DFT results

orthorhombic AcTaO₄ (Cmc2₁) / r2SCAN (remark: without LO-TO splitting) / highest-frequency Γ mode without LO–TO splitting 814 cm-1